bilayer of H-MoSeTe (Se-Mo-Te from the bottom) in AbA CbC stacking, stacking sequence read from the bottom up, capital letters denote anions by optB86b-vdW (remark: not checked against measurements) => absolute VBM position (referenced to the vacuum above) -4.422 eV, EC − E_vac,top -3.602 eV
wurtzite GaN in P63mc, P on N's site next to interstitial F, net spin 0 μB at charge +1 and 1 μB at charge 0 by HISS + one-dimensional multiphonon theory with HSE06 coupling (remark: one charge is never the lowest (negative U); one vibration describes it poorly; other routes probably dominate; such values missed their lab check badly, and real capture can be far faster) => σn (direct multiphonon, 300 K, q = +1) 1.3e-15 cm²